Compound & System & Theory & Remark & Result \\
\hline
β-Si3N4(0001) with 6.0 NH2 and 6.0 NH per nm² & reaction N-GaMe2* + N2H4 → N-GaMe(NHNH2)* + CH4 (co-reactant's ligand exchange; following N-H* + GaMe3 → N-GaMe2* + CH4; the grafted Ga is bonded to one N and one NH2 of the surface), 1.50 nm² cell & RPBE//r2SCAN+rVV10 & r2SCAN+rVV10 missed its lab check on barriers & energy barrier, largest rise from a minimum to a saddle point 1.63 eV; transition-state energy relative to the separated reactants 1.34 eV; reverse barrier from an intermediate 2.38 eV \\
(0001)-oriented α-quartz (SiO2) with 9.7 × 10¹⁴ geminal surface hydroxyls per cm² & etch step (*O)SiCl3 + HCl(g) + H2O(g) → *OH + H2O(g) + SiCl4(g) (HCl breaking the last Si-O back bond, with H2O as the proton's relay; once the site has reacted with 1 HCl), supercell cross-section 1.44 nm² & HSE06-D3(BJ)//r2SCAN+rVV10 with a ωB97M-V cluster correction & r2SCAN+rVV10 missed its lab check on barriers; a higher saddle may lie on the way; a proton is already shared or passed in the adsorbed state & activation energy from the adsorbed state 1.44 eV \\
otherwise clean AlN(10-10) & reaction GaCl2* + H* → GaCl* + HCl(g) (elimination from an adsorbed fragment; the group's Cl leaves with the other site's H) at two bonded surface atoms (Al-H and N-GaCl2), 1.23 nm² cell & r2SCAN+rVV10 & not checked against measurements; the products lie above the transition state; the saddle covers only part of the step; the surface rearranged as it relaxed & energy barrier 0.12 eV; overall activation energy (maximum energy increase from any state to any later state, including desorption) 2.26 eV \\
H-covered Si(110) with one adatom bound to each topmost Si & etch step (*Si)(*SiH)2SiH + H2O(g) + H2O(g) → (*SiH)2SiH(OH) + *SiH + H2O(g) (H2O breaking the Si-Si back bond, with a second H2O as the proton's relay), supercell cross-section 1.25 nm² & rev-vdW-DF2//r2SCAN+rVV10 & r2SCAN+rVV10 missed its lab check on barriers; a higher saddle may lie on the way; a lower path may exist; the saddle covers only a later part of the step & activation energy from the adsorbed state 1.68 eV; transition-state energy relative to the separated reactants 1.19 eV \\
La2Si2O7 in non-crystalline form & reaction La-O + CH3OH → La-OCH3 + H-O of one molecule with one La-O bond, reaction at the bond whose TS lies lowest of those examined & rev-vdW-DF2 on r2SCAN+rVV10 geometries & barely checked against measurements; a learned potential made the glass; probably about 0.2 eV too low, to judge by coupled cluster on molecules; the search is unsure in glasses with a metal; the molecule may have easier ways to react & transition-state energy above the molecule's lowest state beside the bond 0.40 eV \\
dimerized Ge(100)-(2×1) with one terminal Ge-Br bond per dimer atom & etch step (*Ge)2(*GeBr)GeBr + NH3(g) → (*Ge)2(*GeBr)Ge(NH2) + HBr(g) (NH3 replacing Br), supercell cross-section 1.28 nm² & HSE06-D3(BJ)//r2SCAN+rVV10 with a ωB97M-V cluster correction & r2SCAN+rVV10 missed its lab check on barriers; a higher saddle may lie on the way; no saddle was found & activation energy from the adsorbed state 1.00 eV; overall activation energy (maximum energy rise from any state to any later state, desorption included) 1.00 eV \\
Cl-terminated m-HfO2(-111) (9.2 Cl nm⁻²) & ligand transfer Cl* + Zn(CH3)2 → CH3* + ZnCl(CH3), which hands CH3 to a top Hf atom (originally bonded to 4 O and 3 Cl), 1.31 nm^2 surface supercell & rev-vdW-DF2//r2SCAN+rVV10 & r2SCAN+rVV10 missed its lab check on barriers; includes the strain of a crowded layer & activation energy from the adsorbed state 1.03 eV; transition-state energy relative to the separated reactants 0.72 eV \\
otherwise clean Si0.5Ge0.5(001)-(2×1) strained to the Si lattice constant (−2.0%) & reaction CH2* → CH* + H* (decomposition of an adsorbed fragment; the group's H moves to a surface Si atom that is two bonds from its site) bridging the two atoms of one dimer (Si and Si), periodic surface cell, 2.36 nm² & HSE06-D3(BJ)//r2SCAN+rVV10 & r2SCAN+rVV10 missed its lab check on barriers; one random arrangement of the alloy & reaction barrier 2.30 eV; activation energy for the back reaction 1.69 eV \\
clean (111) surface of Cu & reaction AlMe2* → AlMe* + Me* (further dissociation; following AlMe3 → AlMe2* + Me*; the grafted Al is bonded to three Cu of the surface), periodic surface cell, 0.88 nm² & RPBE//r2SCAN+rVV10 & not checked against measurements & reaction barrier 0.78 eV; activation energy for the back reaction 0.29 eV \\
amorphous Ta2O5 with 4.7 OH/nm² & reaction O-Hf(NMe2)3* + H2O → O-Hf(NMe2)2(OH)* + HNMe2 (co-reactant's ligand exchange; following O-H* + Hf(NMe2)4 → O-Hf(NMe2)3* + HNMe2; the grafted Hf is bonded to one O and one OH of the surface), periodic surface cell, 1.27 nm² & RPBE//r2SCAN+rVV10 & r2SCAN+rVV10 missed its lab check on barriers; a barrierless path may exist; a lower path may exist; one patch of a glass that a learned potential made; the starting surface has a lower form & activation energy from the adsorbed state 0.05 eV; transition-state energy relative to the separated reactants -0.08 eV \\
(0001) surface of α-Al2O3, hydroxylated with 15.3 bridging OH per nm² & reaction O-H* + AlHMe2 → O-AlMe2* + H2 (first ligand exchange), slab area 1.37 nm² per cell & HSE06-D3(BJ)//r2SCAN+rVV10 & r2SCAN+rVV10 missed its lab check on barriers; a higher saddle may lie on the way; other bonds change too & activation energy from the adsorbed state 0.47 eV; transition-state energy relative to the separated reactants -1.48 eV; reverse barrier height measured from the adsorbed product state 0.69 eV \\
pristine MgO(100) surface & ligand transfer O* + COF2 → O-COF* + F*, which hands F to a top Mg atom (originally bonded to 5 O), 1.41 nm^2 surface supercell & ωB97M-V//r2SCAN+rVV10 & not checked against measurements; a lower path may exist; the saddle may be that of another motion & activation energy from the adsorbed state 0.66 eV; transition-state energy relative to the separated reactants -0.74 eV; energy barrier for the back reaction 0.01 eV \\
clean Si0.75Ge0.25(001)-(2×1) surface of a layer commensurate with the silicon lattice (−1.0% in-plane strain) & reaction N (adatom) + Si (top layer) → N (top layer) + Si (adatom) (an adatom's exchange into the top layer), periodic surface cell, 2.36 nm² & RPBE//r2SCAN+rVV10 & not checked against measurements; may be too high, as neighbouring dimers tilt alike at a saddle; one random arrangement of the alloy & reaction barrier 0.79 eV; reverse reaction barrier, largest minimum-to-saddle-point rise 0.27 eV \\
pristine InP(110) surface & reaction H2S → SH* + H* (dissociative adsorption), periodic surface cell, 1.47 nm² & r2SCAN+rVV10 & this method missed its lab check on barriers & activation energy from the adsorbed state 0.85 eV; transition-state energy relative to the separated reactants -0.04 eV; activation energy for the back reaction 1.12 eV \\